DFT results

r2SCAN+rVV10 gives K2Cu2SnTe4 [Fmm2] a calculated direct gap E_g^dir of 0.25 eV.

RPBE predicts that a (001) slab of Na2Ag5Zn5 [Pmmm] (remark: relaxed again to a volume 10% larger than its try's) has a RPBE adsorption energy of N of 1.09 eV.